Calculated properties

* Hf$_{2}$In(103) slab (I4/mmm), outermost layer Hf$_{2}$In, subsurface Hf$_{2}$In: DFT-r2SCAN surface energy γ 1.51 J/m^2
* CdGa$_{4}$Sb$_{4}$S(11-20) slab (R3m), outermost layer CdGa$_{4}$Sb$_{4}$S, subsurface CdGa$_{4}$Sb$_{4}$S: r2SCAN+rVV10 surface energy γ 0.64 J/m^2
* W$_{6}$Fe$_{6}$C(100) slab (Fd-3m), outermost layer a half-occupied layer of Fe, subsurface 2 Fe and W: DFT-r2SCAN surface energy γ 2.84 J/m^2
* MgZr$_{3}$C$_{2}$(10-10) slab (P6$_{3}$/mmc), outermost layer 0.5 Mg (out of MgZr), subsurface Zr (out of ZrC), C (out of ZrC), Mg$_{0.5}$Zr (out of MgZr) and ZrC: DFT-r2SCAN surface energy γ 1.79 J/m^2
* farringtonite-type MgCo$_{2}$(PO$_{4}$)$_{2}$(001) slab, outermost layer a half-occupied layer of Mg, subsurface O: r2SCAN+U surface energy γ 0.85 J/m^2
* AgCrF4 (P21/c), (10-1) surface, ending in F over F and AgCr: r2SCAN+U surface energy γ 0.72 J/m^2
* N-niobium pentoxide(001) slab (C2/m), outermost layer 3 O, subsurface O, 3 O and 4 Nb: DFT-r2SCAN surface energy γ 0.59 J/m^2
* CuHg2InS4 (Pmn21), (010) surface, ending in 2 Hg over 2 S: DFT-r2SCAN surface energy γ 0.25 J/m^2